First-principles data

Compound & Symmetry & Case & Theory & Remark & Result & expt. \\
\hline
Sc4AsP2Te & Cmmm & - & r2SCAN+SOC & - & atomic volume 21 A^3/atom & - \\
ordered ScNiGe0.5Si0.5 & No. 187 & - & PET-OMat-S (machine-learned potential) & - & E_f -0.8 eV atom⁻¹ & - \\
Mg3N6NbTa2 & No. 12 & - & HSE & doubtful: it includes the strain energy of another functional's geometry & energy relative to the composition-weighted average of MgTaN2 and MgNbN2 in their R-3m forms -5.411 meV atom⁻¹ & - \\
AuMgPdZr & No. 216 & - & EAM (force field) & without LO-TO splitting & highest phonon wavenumber at q = 0 (without LO–TO splitting) 290 cm⁻¹ & - \\
Zr2W & C2/m & - & GGA-PBEsol & - & atomic volume 20 A^3/atom & - \\
HfRhSi2 & Pmn21 & on the lattice of HfNiSi2 & r²SCAN & - & λ 0.621; mean free path of electrons at 300 K 3.721 nm & - \\
AgAu3Ti2 & No. 99 & - & GGA-PBEsol & - & net magnetization 0.1 μB per atom & - \\
Ag4BaY & No. 12 & - & SG4 & - & atomic volume 25 A^3/atom & - \\
NbVN2 & Pmm2 & 1 + 1 superlattice & HSEsol & - & bulk modulus B 372 GPa & - \\
Y2Pt3PdAl2 & P3m1 & - & GGA-PBEsol & - & mean density of states in a window of roughly ±0.2 eV centred on E_F 0.528 states/eV per atom; G_VRH 50.80 GPa; Hill Young's modulus E_H 135.5 GPa; C11 212.1 GPa; C12 123.5 GPa; C13 91.80 GPa & - \\
chalcopyrite ZnGeP2 & I-42d & - & HSE & - & calculated VBM–CBM gap 1.9 eV & band gap 2.2 eV (chalcopyrite, 0 K, direct) \\
AgF6K & No. 166 & at a pressure of 6 GPa & DFT-LDA & without LO-TO splitting & highest phonon wavenumber at q = 0 (without LO–TO splitting) 662 cm⁻¹ & - \\
D019 Fe3Sn & P63/mmc & -0.5% uniaxial strain along [1-100] & HSE12 & - & calculated VBM–CBM gap 0.0 eV & - \\
ordered GaAs0.625Sb0.375 & No. 160 & - & optPBE-vdW & doubtful: it includes the strain energy of another functional's geometry & E_f -0.2 eV atom⁻¹ & - \\
Pd3In & Pm-3m & - & rev-vdW-DF2 & - & mean density of states in a window of roughly ±0.2 eV centred on E_F 0.830 states/eV per atom; mean carrier speed at the Fermi energy 3.449 10⁵ m/s & - \\
MoPt2 & No. 71 & (100) in-plane biaxial strain of -0.8% & OFR2 & - & mean density of states in a window of roughly ±0.2 eV centred on E_F 0.615 states/eV per atom; mean carrier speed at the Fermi energy 5.271 10⁵ m/s; E_strain 3.534 meV atom⁻¹; mean biaxial stress (tension positive) -4.640 GPa & - \\